According to r²SCAN + transition-state theory with r²SCAN vibrations, the Pt adatom on Al/Pt-terminated fluorite PtAl2(110) (ideal cut) (remark: this method missed its lab check on pure metals' adatoms; this ideal face wouldn't be stable in equilibrium) has a log10 of the defect diffusivity along [1̄10] in cm²/s at 300 °C of -20.3.